Computed values

| crystal | space group | case | functional | result |
|---|---|---|---|---|
| GaN | P63mc | Cr on Ga's site at the threading edge (a-type) dislocation, Burgers vector 1/3⟨11-20⟩, line along [0001], glide plane (1-100), core structure: 5/7 ring, one defect per 10.4 Å of line | r²SCAN | nearest-neighbor distance of Cr at the dislocation core, charge state 0 1.68 Å; net atomic charge of Cr at the dislocation core from Löwdin population analysis, charge state 0 1.05 e; Hirshfeld magnetic moment of Cr at the dislocation core in charge state 0 1.37 μB; distance r from the core center, most stable site, charge state 0 1.5 Å; excess Voronoi volume of its most stable site in the clean dislocation core, for charge state 0 13.2 % |
| Ir | Fm3̄m, no. 225 | Cr_Ir at the 60° 1/2⟨110⟩ dislocation, dislocation with b = 1/2⟨110⟩ lying along ⟨110⟩ in the (111) slip plane, defect–image distance 8.1 Å along the line | PBEsol | nearest-neighbor distance of Cr at the dislocation core 2.57 Å; Loewdin partial charge of the chromium atom at the dislocation core 0.28 e; lowest-energy site to core center distance 5.6 Å; ΔV/V (Voronoi) of its most favorable site in the clean core -3.2 % |